Computed values

Q: What does PBEsol give for CuGa3As2Se2 (P-4m2) (remark: without LO-TO splitting)?
A: The ω_max(Γ) is 271 cm^-1.